With DFT (PBEsol), we obtain for MgZn₆Ga₂ (Immm, #71) an electronic density of states near the Fermi level (within about 0.2 eV) of 0.318 states/eV per atom.
With DFT (r2SCAN), we obtain for RhTeS₂ (112̄0) (R3̄m, #166) (5.3 Å slab) an electronic density of states near the Fermi level (within about 0.2 eV) of 0.545 states/eV per atom.